DFT results

We ran PET-MAD-S 1.6 (machine-learned potential) on cubic perovskite lanthanum aluminate (remark: without LO-TO splitting) and found that its highest zone-center phonon is 653 cm-1.